Q: What does r²SCAN+rVV10 give for tetrakis(dimethylamido)hafnium adsorbed on a full inhibitor layer of (3-aminopropyl)triethoxysilane (bound by APTES → SiC7H18NO2* + C2H5O*; 1.3 per nm²), less one molecule per cell, on bare (110) face of tungsten (1.48 nm² cell) (remark: the inhibitors move aside, over an unknown barrier)?
A: The d(Hf_ads–W_surf), shortest is 3.13 Å, the d(N_ads–W_surf), shortest is 2.24 Å, the vertical position of the precursor's Hf atom relative to the topmost non-hydrogen atom of the unperturbed layer, positive above is -1.7 Å and the net charge of the adsorbed molecule by Bader charge analysis is -0.32 e.